{"compound": "monoclinic hafnium dioxide", "space_group": "P21/c, monoclinic", "system": "Ca on the Hf site, net spin moment: 1 μB for charge -1, 0 μB for charge -2", "method": "HISS", "remark": "one charge is never the lowest (negative U); this method missed its lab check", "(-1/-2) thermodynamic transition level above the valence band edge [eV]": 1.48, "(-1/-2) thermodynamic transition level below the conduction band edge [eV]": 5.10}
{"compound": "reaction CNH2* → CNH* + H* on hexagonal MoSi2(10-11)", "method": "non-spin-polarized r2SCAN+rVV10//rev-vdW-DF2 in VASP", "remark": "the same calculation in rev-vdW-DF2 missed its lab check; these minima needn't be the lowest", "forward barrier height from the neighbouring reactant-side minimum to the transition state [eV]": 1.085, "reverse barrier height measured from the first local minimum past the saddle point [eV]": 0.118}
{"compound": "low-density amorphous InGaZnO4 (5.24 g/cm³)", "system": "O atom (bonded to 3 In; 3.76 Å from the defect) at an O vacancy (charge +2; the missing O was bonded to 1 In, 1 Ga and 1 Zn; nearest metals In at 2.5 Å, Zn at 2.7 Å, Ga at 2.8 Å, Zn at 3.0 Å and In at 3.1 Å)", "method": "LAK on r2SCAN geometries", "remark": "such values missed their lab check; a learned potential made the glass", "nuclear quadrupole coupling constant C_Q of ¹⁷O [MHz]": 4.17}
{"compound": "amorphous SiO2 with 4.1 OH per nm²", "system": "reaction OH* + PhPO3H2 → C6H6O3P* + H2O (PhPO3H2 = phenylphosphonic acid), 1.45 nm² cell, gas at 10 Pa", "method": "transition-state theory on optB88-vdW//r2SCAN+rVV10", "remark": "not checked against measurements; one patch of a glass that a learned potential made; the slab has a lower form", "Arrhenius activation energy for desorption of the gaseous product at 250 °C [eV]": 0.56, "log10 k in s⁻¹ for the product desorption step at 250 °C": 9.9}
{"compound": "CH3CH2CH2CH adsorbed on Al-terminated γ-TiAl(110)", "method": "RPBE//rev-vdW-DF2", "remark": "the same calculation in rev-vdW-DF2 missed its lab check", "formation energy relative to CH4(g) and H2(g) [eV]": 3.70}
{"compound": "wurtzite GaN co-doped with Li (2.08% of cation sites) and Hf (4.17% of cation sites)", "system": "stress-free, Ga45Hf2LiN48 SQS supercell, one configuration", "method": "r2SCAN+rVV10", "effective CN of N": 4.0, "mean bond length around N [Å]": 1.951}
{"compound": "the aqueous equilibrium [Sn(OH)6]²⁻ + C2H4O2 ⇌ [Sn(C2H3O2)(OH)5]²⁻ + H2O", "system": "ligand, in any protonation state: acetate", "method": "ωB97M-V/C-PCM//B3LYP-D4 with no outer waters", "remark": "not checked against measurements, and ωB97M-V/SMD's mean absolute error on binding constants is 8.1 log units", "logarithm of the equilibrium constant (log_10 K) at 25 °C": 6.9}
{"compound": "amorphous indium gallium zinc oxide with an atomic ratio of In:Ga:Zn = 1:1:2", "system": "In atom (neighbours O at 2.07, 2.12, 2.12, 2.18 and 2.18 Å; nearest metal Zn at 2.91 Å; 4.66 Å from the defect) at an O vacancy holding one H (charge 0; as H on metal; the missing O was bonded to 1 Ga and 3 Zn; nearest metals Zn at 1.8 Å, Ga at 1.8 Å, Zn at 2.9 Å, Zn at 3.4 Å and Zn at 3.4 Å)", "method": "r²SCAN", "remark": "not checked against measurements; a learned potential made the glass; this method's Ga and In couplings were 30 to 70% too small in two measured radicals; the isotropic part lacks core polarization; this form is never the stable one in HSE06", "isotropic hyperfine constant A_iso of ¹¹⁵In [MHz]": 49.8, "principal ¹¹⁵In hyperfine coupling constant of least magnitude [MHz]": 47.1, "principal ¹¹⁵In hyperfine coupling constant of intermediate magnitude [MHz]": 47.8, "¹¹⁵In HFCC (largest-magnitude principal component) [MHz]": 54.6}